HfPtO$_4$ in C2/m, #12 was studied in MS-PBEl (remark: doubtful: it includes the strain energy of another functional's geometry), where its relative energy vs. the I41md polymorph equals 137.4 meV atom⁻¹.